Crystal, Space group, Case, Theory, Result
AlFe2Mn, "I4/mmm, #139", "Au atom occupying a Fe lattice site (Au_Fe), 1-in-16 replacement", PBEsol+DMFT, largest lasting moment of a d shell in the paramagnet 2.590 μB; largest instantaneous moment of a d shell 2.981 μB
GaIn3P2Sb2, "R3m, #160", -, MVS, density of states within about 0.4 eV of the Fermi level 0.007 states/eV per atom